DFT results

We ran HSE06 ΔSCF on r²SCAN+rVV10 geometries on an O atom (bonded to N, and to Zr of the surface) of intact adsorbed N2O on ZrO₂(-111) (monoclinic, clean surface) (adsorption density 0.75 nm⁻²) (remark: its lab check passed, but had no case like this; less sure, as electrons probably drifted into a level that the hole pulls down) and found that its O 1s binding energy (referenced to the vacuum level of the adsorbate-free surface, calibrated to one measured line) is 540.96 eV and its O 1s binding energy shift relative to the substrate peak is 5.78 eV.

When a surface O atom (bonded to H and Si, and to Ti of the adsorbate; 3.3 Å below the adsorbate-free surface's top heavy atom) beside intact adsorbed TiF4 on silylated SiO₂ (α-cristobalite, (101) face) with 2.4 –OSi(CH₃)₃ and 2.4 residual OH per nm² (adsorption density 0.61 nm⁻²) is calculated with PBEsol ΔSCF on r²SCAN+rVV10 geometries (remark: its lab check passed, but had no case like this; one of several forms of this termination), the O 1s binding energy (referenced to the vacuum level of the adsorbate-free surface, calibrated to one measured line) is 538.74 eV and the O 1s binding energy shift relative to the substrate peak is 1.51 eV.

We ran PBEsol ΔSCF on r²SCAN+rVV10 geometries on a surface O atom (bonded to 2 H and 2 La; donating 2 H bonds to O; 0.3 Å above the adsorbate-free surface's top heavy atom) beside reacted acetic acid (split into C2H3O2 (on La) and H (on O)) on hydroxyl-covered hexagonal La₂O₃(0001) bearing 10.0 OH groups per square nanometer (adsorption density 0.83 nm⁻²) (remark: its lab check passed, but had no case like this; one of several forms of this termination; the surface is metastable, as it has a lower form; other products may be lower; a little less sure, as it converged slowly) and found that its O 1s binding energy (referenced to the vacuum level of the adsorbate-free surface, calibrated to one measured line) is 536.01 eV.

When an O atom (in C8H19HfO3; bonded to C and Hf, and to Hf of the surface) of the adsorbed product of the step O-Hf(OtBu)3* + H2O → O-Hf(OH)(OtBu)2* + tBuOH (earlier: Hf(OtBu)4 binds at O-H and loses OtBu as tBuOH) on hydroxylated (-111) surface of monoclinic HfO₂ with 2.3 terminal and 2.3 bridging OH groups per nm² (adsorption density 0.76 nm⁻²) is calculated with HSE06 ΔSCF on r²SCAN+rVV10 geometries (remark: its lab check passed, but had no case like this; the product may have lower forms), the O 1s binding energy (referenced to the vacuum level of the adsorbate-free surface, calibrated to one measured line) is 536.74 eV and the O 1s binding energy shift relative to the substrate peak is 1.55 eV.

We ran r²SCAN ΔSCF on r²SCAN+rVV10 geometries on an O atom (in a molecule with no bond to the surface; bonded to C and Si; accepting 2 H bonds from O) of intact adsorbed SiMe3(OMe) on hydroxylated (0001) surface of α-Al₂O₃ with a bridging OH density of 15.3 nm⁻² (adsorption density 0.73 nm⁻²) (remark: its lab check passed, but had no case like this) and found that its O 1s binding energy (referenced to the vacuum level of the adsorbate-free surface, calibrated to one measured line) is 537.01 eV, its O 1s binding energy shift relative to the substrate peak is 2.77 eV, its O 1s CLS in the initial-state approximation, relative to the substrate peak is 2.16 eV and its core-hole screening contribution to the O 1s BE shift relative to the substrate signal is 0.61 eV.

We ran r²SCAN ΔSCF on r²SCAN+rVV10 geometries on a surface O atom (bonded to 3 Zn, and to Sn of the adsorbate; 0.2 Å above the adsorbate-free surface's top heavy atom) beside the adsorbed product of the step Sn(NMe2)4 → Sn(NMe2)3* + NMe2* on unfunctionalized (10-10) face of ZnO in the wurtzite structure (adsorption density 0.75 nm⁻²) (remark: its lab check passed, but had no case like this; the product may have lower forms) and found that its O 1s binding energy (referenced to the vacuum level of the adsorbate-free surface, calibrated to one measured line) is 535.68 eV, its O 1s binding energy shift relative to the substrate peak is 0.21 eV, its O 1s CLS in the initial-state approximation, relative to the substrate peak is 0.40 eV and its core-hole screening contribution to the O 1s BE shift relative to the substrate signal is -0.19 eV.

When a surface O atom (bonded to 3 Ti, and to Si of the adsorbate; 0.3 Å below the adsorbate-free surface's top heavy atom) beside intact adsorbed SiF4 on pristine anatase TiO₂(101) (adsorption density 0.86 nm⁻²) is calculated with HSE06 ΔSCF on r²SCAN+rVV10 geometries (remark: its lab check passed, but had no case like this; at best metastable, as a reacted form is lower), the O 1s binding energy (referenced to the vacuum level of the adsorbate-free surface, calibrated to one measured line) is 537.25 eV and the O 1s binding energy shift relative to the substrate peak is 1.61 eV.

We ran HSE06 ΔSCF on r²SCAN+rVV10 geometries on an O atom (in C2H3O2; bonded to C, and to 2 Y of the surface) of reacted acetic acid (split into C2H3O2 (on Y) and H (on O)) on fluorinated (111) surface of cubic bixbyite Y₂O₃ with 3.1 bridging F atoms per nm² (adsorption density 0.52 nm⁻²) (remark: its lab check passed, but had no case like this; other products may be lower) and found that its O 1s binding energy (referenced to the vacuum level of the adsorbate-free surface, calibrated to one measured line) is 536.60 eV and its O 1s binding energy shift relative to the substrate peak is 2.69 eV.